Calculations on CsAsO₃ [P2₁/c, monoclinic] with Boltzmann equation in r2SCAN yield a share of the lattice thermal conductivity that is tunnelling between modes at 300 K by the Boltzmann equation in r2SCAN of 19.00 %, a ratio of the best direction's lattice thermal conductivity to the worst's at 300 K by the Boltzmann equation in r2SCAN of 2.25, a lattice thermal conductivity in its worst direction at 300 K by the Boltzmann equation in r2SCAN of 0.66 W/(m K), a mean width of the phonons, as a share of their frequency, at 300 K by the Boltzmann equation in r2SCAN of 4.60 % and a mean lattice thermal conductivity in r2SCAN at 300 K of 1.01 W/(m K).
With Boltzmann equation in r2SCAN, we obtain for Co2Al4O9 [P-3] a share of the lattice thermal conductivity that is tunnelling between modes at 300 K by the Boltzmann equation in r2SCAN of 2.00 %, a ratio of the best direction's lattice thermal conductivity to the worst's at 300 K by the Boltzmann equation in r2SCAN of 1.03, a lattice thermal conductivity in r2SCAN at 300 K in the worst direction of 31.6 W/(m K), a mean width of the phonons, as a share of their frequency, at 300 K by the Boltzmann equation in r2SCAN of 0.50 % and a mean lattice thermal conductivity at 300 K by the Boltzmann equation in r2SCAN of 32.24 W/(m K).
With Boltzmann equation in r2SCAN, we obtain for intermetallic Na₂ZnPbSn₄ [Cc, monoclinic] a share of the lattice thermal conductivity that is tunnelling between modes at 300 K by the Boltzmann equation in r2SCAN of 20.00 %, a ratio of the best direction's lattice thermal conductivity to the worst's at 300 K by the Boltzmann equation in r2SCAN of 1.14, a lattice thermal conductivity in its worst direction at 300 K by the Boltzmann equation in r2SCAN of 0.71 W/(m K), a mean width of the phonons, as a share of their frequency, at 300 K by the Boltzmann equation in r2SCAN of 4.20 % and a mean lattice thermal conductivity at 300 K by the Boltzmann equation in r2SCAN of 0.75 W/(m K).
Calculations on the copper cadmium aluminum telluride CuCdAlTe₃ [Cm, monoclinic] with Boltzmann equation in r2SCAN+rVV10 yield a share of the lattice thermal conductivity that is tunnelling between modes at 300 K by the Boltzmann equation in r2SCAN of 0.98 %, a ratio of the lattice thermal conductivity in r2SCAN with dispersion forces at 300 K in the best direction to that in the worst of 1.3, a lattice thermal conductivity in r2SCAN with dispersion forces at 300 K in the worst direction of 5.00 W/(m K), a mean width of the phonons, as a share of their frequency, in r2SCAN with dispersion forces at 300 K of 1.5 % and a mean lattice thermal conductivity at 300 K by the Boltzmann equation in r2SCAN of 5.54 W/(m K).
With Boltzmann equation in r2SCAN+rVV10, we obtain for GaGe2SbTe6 [P-31c] a share of the lattice thermal conductivity that is tunnelling between modes at 300 K by the Boltzmann equation in r2SCAN of 11.00 %, a ratio of the best direction's lattice thermal conductivity to the worst's at 300 K by the Boltzmann equation in r2SCAN of 2.31, a lattice thermal conductivity in its worst direction at 300 K by the Boltzmann equation in r2SCAN of 0.73 W/(m K), a mean width of the phonons, as a share of their frequency, at 300 K by the Boltzmann equation in r2SCAN of 3.70 % and a mean lattice thermal conductivity at 300 K by the Boltzmann equation in r2SCAN of 1.38 W/(m K).
Calculations on K₂TaSbO₆ [P23, cubic] with Boltzmann equation in r2SCAN yield a share of the lattice thermal conductivity that is tunnelling between modes at 300 K by the Boltzmann equation in r2SCAN of 36.53 %, a ratio of the best direction's lattice thermal conductivity to the worst's at 300 K by the Boltzmann equation in r2SCAN of 1.00, a lattice thermal conductivity in r2SCAN at 300 K in the worst direction of 1.40 W/(m K), a mean width of the phonons, as a share of their frequency, at 300 K by the Boltzmann equation in r2SCAN of 3.41 % and a mean lattice thermal conductivity at 300 K by the Boltzmann equation in r2SCAN of 1.38 W/(m K).
With Boltzmann equation in r2SCAN+rVV10, we obtain for LiGaGe₂Si₅As₂ [P3m1, trigonal] a share of the lattice thermal conductivity that is tunnelling between modes at 300 K by the Boltzmann equation in r2SCAN of 0.87 % and a mean width of the phonons, as a share of their frequency, in r2SCAN with dispersion forces at 300 K of 0.7 %.
Calculations on corundum-type gallium oxide with Boltzmann equation in r2SCAN yield a share of the lattice thermal conductivity that is tunnelling between modes at 300 K by the Boltzmann equation in r2SCAN of 3.51 %, a ratio of the best direction's lattice thermal conductivity to the worst's at 300 K by the Boltzmann equation in r2SCAN of 1.19, a lattice thermal conductivity in its worst direction at 300 K by the Boltzmann equation in r2SCAN of 14.19 W/(m K), a mean width of the phonons, as a share of their frequency, in r2SCAN at 300 K of 2.0 % and a mean lattice thermal conductivity at 300 K by the Boltzmann equation in r2SCAN of 15.11 W/(m K). Measurements on Ga2O3 (β, C2/m) find a thermal conductivity of 21 W/(m K).
Calculations on the copper beryllium tin telluride Cu₂BeSnTe₄ [I4̄, tetragonal] with Boltzmann equation in r2SCAN+rVV10 yield a share of the lattice thermal conductivity that is tunnelling between modes at 300 K by the Boltzmann equation in r2SCAN of 1.00 %, a ratio of the lattice thermal conductivity in r2SCAN with dispersion forces at 300 K in the best direction to that in the worst of 1.2, a lattice thermal conductivity in r2SCAN with dispersion forces at 300 K in the worst direction of 8.34 W/(m K), a mean width of the phonons, as a share of their frequency, in r2SCAN with dispersion forces at 300 K of 1.0 % and a mean lattice thermal conductivity at 300 K by the Boltzmann equation in r2SCAN of 9.31 W/(m K).
With Boltzmann equation in r2SCAN, we obtain for AgTa3O8 [Ibam] a share of the lattice thermal conductivity that is tunnelling between modes at 300 K by the Boltzmann equation in r2SCAN of 25.20 %, a ratio of the best direction's lattice thermal conductivity to the worst's at 300 K by the Boltzmann equation in r2SCAN of 1.40, a lattice thermal conductivity in its worst direction at 300 K by the Boltzmann equation in r2SCAN of 2.64 W/(m K), a mean width of the phonons, as a share of their frequency, at 300 K by the Boltzmann equation in r2SCAN of 3.25 % and a mean lattice thermal conductivity in r2SCAN at 300 K of 3.1 W/(m K).
With Boltzmann equation in r2SCAN, we obtain for ZnSc2O4 [Fd-3m] a share of the lattice thermal conductivity that is tunnelling between modes at 300 K by the Boltzmann equation in r2SCAN of 3.54 %, a ratio of the best direction's lattice thermal conductivity to the worst's at 300 K by the Boltzmann equation in r2SCAN of 1.00, a lattice thermal conductivity in its worst direction at 300 K by the Boltzmann equation in r2SCAN of 15.31 W/(m K), a mean width of the phonons, as a share of their frequency, at 300 K by the Boltzmann equation in r2SCAN of 1.76 % and a mean lattice thermal conductivity in r2SCAN at 300 K of 15.3 W/(m K).
With Boltzmann equation in r2SCAN, we obtain for the thallium lutetium scandium telluride Tl₂LuSc₅Te₁₀ [C2/m, monoclinic] a share of the lattice thermal conductivity that is tunnelling between modes at 300 K by the Boltzmann equation in r2SCAN of 36.84 %, a ratio of the best direction's lattice thermal conductivity to the worst's at 300 K by the Boltzmann equation in r2SCAN of 2.58, a lattice thermal conductivity in its worst direction at 300 K by the Boltzmann equation in r2SCAN of 0.25 W/(m K), a mean width of the phonons, as a share of their frequency, at 300 K by the Boltzmann equation in r2SCAN of 4.91 % and a mean lattice thermal conductivity in r2SCAN at 300 K of 0.41 W/(m K).